formula; space group; case; theory; remark; result
2H-Se₂W; -; P–vacancy defect pair (P_{Se}–Vac_{Se}), 2H polytype, at the measured lattice, charge -1, atom: Se with 3 W at 2.49 to 2.51 Å, 3.5 Å from the defect; PBEsol ΔSCF on r2SCAN geometries; such values missed their lab check, which had only other elements; Se 3d core-level shift (CLS) referenced to the ideal bulk crystal -0.47 eV
diamond cubic Si; Fd-3m; S on Si's site next to Se on Si's site, charge +2, atom: Se with 3 Si at 2.40 to 2.41 Å, part of the defect; r2SCAN ΔSCF; "such values missed their lab check, which had only other elements; one k-point can split like atoms by about 0.3 eV; less sure, as charge may have moved towards the hole"; "Se 3d BE shift referenced to the selenium-on-silicon defect with charge 0 0.54 eV; core-hole screening contribution to the Se 3d binding-energy shift with respect to substitutional Se_Si with charge 0 0.32 eV"